r2SCAN ΔSCF on r2SCAN+rVV10 geometries gives a surface Al atom (bonded to 6 Ru and 3 Al, and to O of the adsorbate; level with the adsorbate-free surface's top heavy atom) beside intact adsorbed OH on clean RuAl(110) (coverage 1.00 × 10¹⁴ cm⁻²) (remark: its lab check passed, but had no case like this) an Al 2p3/2 chemical shift referenced to the substrate's own Al 2p3/2 line of 0.70 eV, an Al 2p3/2 CLS in the initial-state approximation, relative to the substrate peak of 0.67 eV and a relaxation contribution to the Al 2p3/2 chemical shift with respect to the substrate peak of 0.03 eV.

r2SCAN ΔSCF on r2SCAN+rVV10 geometries gives an Al atom (bonded to 2 C and Cl, and to N of the surface) of intact adsorbed AlMe2Cl on clean TiN(100) (coverage 0.86 × 10¹⁴ cm⁻²) (remark: not checked against measurements) a ΔE_B(Al 2p3/2) relative to Al bound to 2 C and Cl in gaseous Me2AlCl, after adding the work function Φ of the adsorbate-free surface of -3.66 eV, an initial-state part of the Al 2p3/2 shift (relative to Al bonded to 2 C and Cl in gaseous AlMe2Cl, after adding the adsorbate-free surface's work function) of -1.26 eV and a final-state (screening) part of the Al 2p3/2 shift (relative to Al bonded to 2 C and Cl in gaseous AlMe2Cl, after adding the adsorbate-free surface's work function) of -2.40 eV.

PBEsol ΔSCF on r2SCAN+rVV10 geometries predicts that a surface Al atom (bonded to 2 O, and to 2 F of the adsorbate; 0.5 Å below the adsorbate-free surface's top heavy atom) beside reacted F2 (split into 2 × F (on Al)) on amorphous Al₂O₃ with a surface OH density of 7.2 nm⁻² (coverage 0.90 × 10¹⁴ cm⁻²) (remark: its lab check passed, but had no case like this; one small patch, and a learned potential made the glass; the surface is metastable, as it has a lower form; other products may be lower) has an Al 2p3/2 chemical shift referenced to the substrate's own Al 2p3/2 line of 0.94 eV.

PBEsol ΔSCF on r2SCAN+rVV10 geometries gives a surface Al atom (bonded to O and 3 N; 1.6 Å below the surface's top heavy atom; one of 6 alike) of AlN (101̄0) face with all top aluminum sites singly occupied by OH and all top nitrogen sites singly occupied by hydrogen (remark: its lab check passed, but had no case like this; the surface is metastable, as it has a lower form) an Al 2p3/2 chemical shift referenced to the substrate's own Al 2p3/2 line of 0.16 eV.

PBEsol ΔSCF on r2SCAN+rVV10 geometries predicts that an Al atom (in AlCl2H5HfN3; bonded to 2 N and 2 Cl) of the adsorbed product of the step Hf-N-H* + AlCl3 → Hf-N-AlCl2* + HCl (earlier: HfCl4 binds at N-H and loses Cl as HCl, then NH3 replaces the grafted group's Cl with NH2, releasing HCl (three times)) on β-Si3N4(0001) with 6.0 NH2 and 6.0 NH per nm² (coverage 0.67 per nm²) (remark: not checked against measurements; the product may have lower forms) has an Al 2p3/2 XPS peak shift in binding energy, referenced to Al with 3 bonded Cl neighbours in AlCl₃ vapour of -5.12 eV.

PBEsol ΔSCF on r2SCAN+rVV10 geometries gives an Al atom (in AlCl2; bonded to 2 Cl, and to 2 O of the surface) of reacted AlCl3 (split into AlCl2 (on O and Zr) and Cl (on Zr)) on clean m-ZrO₂(1̄11) (coverage 0.75 × 10¹⁴ cm⁻²) (remark: not checked against measurements; other products may be lower) an Al 2p3/2 XPS peak shift in binding energy, referenced to Al with 3 bonded Cl neighbours in AlCl₃ vapour of -3.17 eV.

HSE06 ΔSCF on r2SCAN+rVV10 geometries predicts that an Al atom (in C2H6Al; bonded to 2 C, and to O and F of the surface) of reacted AlMe3 (split into C2H6Al (on F and O) and CH3 (on Si)) on non-crystalline SiO₂ carrying 4.1 fluorine atoms per nm² of surface (coverage 0.69 × 10¹⁴ cm⁻²) (remark: not checked against measurements; one small patch, and a learned potential made the glass; the surface is metastable, as it has a lower form; other products may be lower) has an Al 2p3/2 CLS (ref. Al bonded to 3 C in TMAl gas) of 0.55 eV.

r2SCAN ΔSCF on r2SCAN+rVV10 geometries predicts that a surface Al atom (bonded to 6 Ni and 2 Al, and to N of the adsorbate; 0.2 Å above the adsorbate-free surface's top heavy atom; one of 2 alike) beside reacted SiH(NMe2)3 (split into C6H18N3Si (on Al and Ni) and H (on Ni)) on clean NiAl(110) (coverage 1.08 × 10¹⁴ cm⁻²) (remark: its lab check passed, but had no case like this; other products may be lower) has an Al 2p3/2 chemical shift referenced to the substrate's own Al 2p3/2 line of 0.43 eV, an Al 2p3/2 CLS in the initial-state approximation, relative to the substrate peak of 0.53 eV and a relaxation contribution to the Al 2p3/2 chemical shift with respect to the substrate peak of -0.10 eV.

HSE06 ΔSCF on r2SCAN+rVV10 geometries gives an Al atom (bonded to O and 2 C, and to Si of the surface) of intact adsorbed AlMe2(OiPr) on bare Si(100), with buckled dimers (p(2×2)) (coverage 0.85 per nm²) (remark: not checked against measurements; at best metastable, as a reacted form is lower) an Al 2p3/2 core-electron binding energy shift (ΔCEBE) from Al attached to O and 2 C in gaseous (CH3)2AlOCH(CH3)2 of -1.69 eV.

PBEsol ΔSCF on r2SCAN+rVV10 geometries gives an Al atom (in C2H6Al; bonded to 2 C, and to Ge of the surface) of reacted AlMe3 (split into C2H6Al (on Ge) and CH3 (on Ge)) on bare Ge(100), with buckled dimers (p(2×2)) (coverage 0.78 per nm²) (remark: not checked against measurements; other products may be lower) an Al 2p3/2 CLS (ref. Al bonded to 3 C in TMAl gas) of -1.48 eV.